DFT results

formula	space group	system	experiment	theory	remark	result
CoNiGeSi	P2_1	ε_biax = -1.5% in the (010) plane	-	SevenNet-0 (machine-learned potential)	-	atomic volume 11.7 A^3/atom
MnBi	P6_3/mmc	ε_biax = -2.25% in the (11-20) plane	unstrained MnBi (low-temperature phase, NiAs type, P63/mmc): band gap 0 eV (metallic, no gap)	revTPSS	-	calculated band gap 0.00 eV
Sc2In2GaN5	R3m	-	-	PET-OMat-S+D3(BJ) (machine-learned potential)	-	C44 88.10 GPa; Voigt-Reuss-Hill Poisson ratio ν_VRH 0.278; longitudinal sound speed in the polycrystalline material 6.930 km s⁻¹; polycrystalline shear wave velocity 3.844 km s⁻¹; Debye temperature derived from elastic moduli 565.0 K
ZrTi3Si2Ge2	Pm	-	-	r2SCAN	-	E_form -0.75 eV atom⁻¹
ScHfCo4	F-43m	-	-	PBE	-	DOS near EF (about ±0.2 eV) 1.089 states/eV per atom
SiSn	Cm	-	-	PET-OMAD-S (machine-learned potential)	-	atomic volume 26.7 A^3/atom
Ti2N2O	Cmc21	-	-	HSE06	-	calculated smallest valence-to-conduction band gap at the same k-point 3.373 eV
HfSn3O8	Pmmm	at 1.5 GPa	-	r2SCAN	-	calculated band gap 1.54 eV
BaSrHfZrO6	P4_2/mmc	-	-	PBE	doubtful: it includes the strain energy of another functional's geometry	E_form -3.32 eV atom⁻¹
ordered Hf0.25Zr0.75O2	Amm2	ε_biax = -0.5% in the (001) plane	-	PBE	-	atomic volume 11.4 A^3/atom
W2CrO9	Cmmm	-	-	r2SCAN	-	atomic volume 14.2 A^3/atom
HfMoS2Te2	P3m1	-	-	rev-vdW-DF2	-	atomic volume 23.3 A^3/atom